α-PbO2-type TiO2 with 1 Sr for Ti and 1 O vacancy in 16 formula units, lowest arrangement found, stress-free
functional: r2SCAN+rVV10
remark: this method missed its lab check; the rutile cell is partly reconstructed; the rutile cell can't hold a distortion that may lower it; the α-PbO2-type cell is partly reconstructed; these methods wrongly put other TiO2 phases below rutile; the α-PbO2-type cell's phonons weren't tested
total energy with respect to the rutile phase: -63.4 meV per formula unit

anatase TiO$_2$ co-doped with 1 Mg and 2 Sb on Ti sites per 8 formula units, most favorable arrangement found, no external stress
functional: PBEsol
remark: the same calculation in r2SCAN+rVV10 missed its lab check; these methods wrongly put other TiO2 phases below rutile
total energy with respect to the rutile phase: 40.0 meV per formula unit

(In, H) co-doped anatase TiO$_2$ (1 In_Ti + 1 H_i in 8 f.u.), most favorable arrangement found, no external stress
functional: PBEsol
remark: the same calculation in r2SCAN+rVV10 missed its lab check; these methods wrongly put other TiO2 phases below rutile
total energy with respect to the rutile phase: -11.3 meV per formula unit

TiO$_2$:Sc,Mo (α-PbO$_2$ type, 2 Sc_Ti + 1 Mo_Ti per 8 f.u.), most favorable arrangement found, no external stress
functional: PBEsol
remark: the same calculation in r2SCAN+rVV10 missed its lab check; these methods wrongly put other TiO2 phases below rutile; the α-PbO2-type cell's phonons weren't tested
total energy with respect to the rutile phase: -45.9 meV per formula unit

α-PbO$_2$-type polymorph of TiO$_2$ with 1 substitutional Ca (Ti site) and 1 O vacancy per 12 TiO$_2$ units, most favorable arrangement found, no external stress
functional: PBEsol
remark: the same calculation in r2SCAN+rVV10 missed its lab check; the rutile cell is partly reconstructed; the rutile cell can't hold a distortion that may lower it; the α-PbO2-type cell is partly reconstructed; these methods wrongly put other TiO2 phases below rutile; the α-PbO2-type cell's phonons weren't tested
total energy with respect to the rutile phase: -45.8 meV per formula unit

brookite TiO2 with 4 Ga for Ti and 2 O vacancies in 8 formula units, lowest arrangement found, stress-free
functional: HSE06 on r2SCAN+rVV10 geometries
remark: the same calculation in r2SCAN+rVV10 missed its lab check; the rutile cell is probably only metastable; these methods wrongly put other TiO2 phases below rutile; the brookite cell's phonons weren't tested
total energy with respect to the rutile phase: -183.6 meV per formula unit

brookite TiO2 with 2 Mg for Ti and 2 O vacancies in 8 formula units, most favorable arrangement found, no external stress
functional: r2SCAN+rVV10
remark: this method missed its lab check; the rutile cell is probably only metastable; the brookite cell is partly reconstructed; these methods wrongly put other TiO2 phases below rutile; the brookite cell's phonons weren't tested
total energy with respect to the rutile phase: -120.9 meV per formula unit

α-PbO$_2$-type polymorph of TiO$_2$ with 2 substitutional Er (Ti site) and 1 O vacancy per 8 TiO$_2$ units, most favorable arrangement found, no external stress
functional: r2SCAN+rVV10
remark: this method missed its lab check; the α-PbO2-type cell is probably only metastable; the α-PbO2-type cell is partly reconstructed; these methods wrongly put other TiO2 phases below rutile; the α-PbO2-type cell's phonons weren't tested
total energy with respect to the rutile phase: -105.0 meV per formula unit

anatase TiO2 with 1 Ga for Ti and 1 Ta for Ti in 8 formula units, lowest arrangement found, stress-free
functional: r2SCAN+rVV10
remark: this method missed its lab check; these methods wrongly put other TiO2 phases below rutile
total energy with respect to the rutile phase: 11.1 meV per formula unit

brookite TiO2 with 2 Sc for Ti and 1 O vacancy in 16 formula units, lowest arrangement found, stress-free
functional: LDA
remark: the same calculation in r2SCAN+rVV10 missed its lab check; the rutile cell can't hold a distortion that may lower it; these methods wrongly put other TiO2 phases below rutile; the brookite cell's phonons weren't tested
total energy with respect to the rutile phase: -29.7 meV per formula unit

α-PbO$_2$-type polymorph of TiO$_2$ with 2 substitutional Gd (Ti site) and 1 O vacancy per 12 TiO$_2$ units, most favorable arrangement found, no external stress
functional: PBEsol
remark: the same calculation in r2SCAN+rVV10 missed its lab check; the rutile cell is partly reconstructed; the rutile cell can't hold a distortion that may lower it; the α-PbO2-type cell is partly reconstructed; these methods wrongly put other TiO2 phases below rutile; the α-PbO2-type cell's phonons weren't tested
total energy with respect to the rutile phase: -82.3 meV per formula unit

Zr-substituted α-PbO$_2$-type TiO$_2$ (3 Zr_Ti per 8 f.u.), one special quasirandom structure, stress-free
functional: HSE06 on r2SCAN+rVV10 geometries
remark: the same calculation in r2SCAN+rVV10 missed its lab check; these methods wrongly put other TiO2 phases below rutile; the α-PbO2-type cell's phonons weren't tested
total energy with respect to the rutile phase: -26.8 meV per formula unit

α-PbO$_2$-type polymorph of TiO$_2$ with 1 substitutional Ba (Ti site) and 1 O vacancy per 12 TiO$_2$ units, most favorable arrangement found, no external stress
functional: PBEsol
remark: the same calculation in r2SCAN+rVV10 missed its lab check; the rutile cell is probably only metastable; the rutile cell is partly reconstructed; the rutile cell can't hold a distortion that may lower it; the α-PbO2-type cell is probably only metastable; the α-PbO2-type cell is partly reconstructed; these methods wrongly put other TiO2 phases below rutile; the α-PbO2-type cell's phonons weren't tested
total energy with respect to the rutile phase: -94.0 meV per formula unit

α-PbO$_2$-type polymorph of TiO$_2$ with 2 substitutional Al (Ti site) and 1 O vacancy per 12 TiO$_2$ units, one special quasirandom structure, stress-free
functional: LDA
remark: the same calculation in r2SCAN+rVV10 missed its lab check; these methods wrongly put other TiO2 phases below rutile; the α-PbO2-type cell's phonons weren't tested
total energy with respect to the rutile phase: 0.3 meV per formula unit

anatase TiO$_2$:Sr,F (1 Sr replacing Ti, 2 F replacing O, 16-formula-unit cell), most favorable arrangement found, no external stress
functional: LDA
remark: the same calculation in r2SCAN+rVV10 missed its lab check; the rutile cell can't hold a distortion that may lower it; these methods wrongly put other TiO2 phases below rutile
total energy with respect to the rutile phase: -86.4 meV per formula unit

brookite-phase TiO$_2$ with 5 of the Ti sites in 8 formula units occupied by Hf, one special quasirandom structure, stress-free
functional: LDA
remark: the same calculation in r2SCAN+rVV10 missed its lab check; these methods wrongly put other TiO2 phases below rutile; the brookite cell's phonons weren't tested
total energy with respect to the rutile phase: -22.9 meV per formula unit

α-PbO$_2$-structured TiO$_2$ with 1 Ti replaced by P and 1 O replaced by N in a cell of 8 formula units, most favorable arrangement found, no external stress
functional: HSE06 on r2SCAN+rVV10 geometries
remark: the same calculation in r2SCAN+rVV10 missed its lab check; these methods wrongly put other TiO2 phases below rutile; the α-PbO2-type cell's phonons weren't tested
total energy with respect to the rutile phase: 55.6 meV per formula unit

(Al, Li) co-doped anatase TiO$_2$ (1 Al_Ti + 1 Li_i in 8 f.u.), most favorable arrangement found, no external stress
functional: r2SCAN+rVV10
remark: this method missed its lab check; these methods wrongly put other TiO2 phases below rutile
total energy with respect to the rutile phase: -51.9 meV per formula unit

α-PbO$_2$-structured TiO$_2$ with 2 Ti replaced by In and 2 O replaced by F in a cell of 8 formula units, most favorable arrangement found, no external stress
functional: HSE06 on r2SCAN+rVV10 geometries
remark: the same calculation in r2SCAN+rVV10 missed its lab check; these methods wrongly put other TiO2 phases below rutile; the α-PbO2-type cell's phonons weren't tested
total energy with respect to the rutile phase: -19.0 meV per formula unit

α-PbO2-type TiO2 with 4 Al for Ti and 2 O vacancies in 12 formula units, most favorable arrangement found, no external stress
functional: PBEsol
remark: the same calculation in r2SCAN+rVV10 missed its lab check; the α-PbO2-type cell is probably only metastable; these methods wrongly put other TiO2 phases below rutile; the α-PbO2-type cell's phonons weren't tested
total energy with respect to the rutile phase: -20.6 meV per formula unit

brookite TiO2 with 1 Al for Ti and 1 V for Ti in 16 formula units, most favorable arrangement found, no external stress
functional: HSE06 on r2SCAN+rVV10 geometries
remark: the same calculation in r2SCAN+rVV10 missed its lab check; these methods wrongly put other TiO2 phases below rutile; the brookite cell's phonons weren't tested
total energy with respect to the rutile phase: -35.0 meV per formula unit

brookite-phase TiO$_2$ with 1 of the Ti sites in 8 formula units occupied by Te, zero applied stress
functional: LDA
remark: the same calculation in r2SCAN+rVV10 missed its lab check; these methods wrongly put other TiO2 phases below rutile; the brookite cell's phonons weren't tested
total energy with respect to the rutile phase: -22.5 meV per formula unit

Sn-substituted α-PbO$_2$-type TiO$_2$ (1 Sn_Ti per 16 f.u.), zero applied stress
functional: HSE06 on r2SCAN+rVV10 geometries
remark: the same calculation in r2SCAN+rVV10 missed its lab check; these methods wrongly put other TiO2 phases below rutile; the α-PbO2-type cell's phonons weren't tested
total energy with respect to the rutile phase: -11.3 meV per formula unit

anatase TiO$_2$ co-doped with 1 La and 1 Ta on Ti sites per 8 formula units, most favorable arrangement found, no external stress
functional: LDA
remark: the same calculation in r2SCAN+rVV10 missed its lab check; the rutile cell is partly reconstructed; these methods wrongly put other TiO2 phases below rutile
total energy with respect to the rutile phase: -97.3 meV per formula unit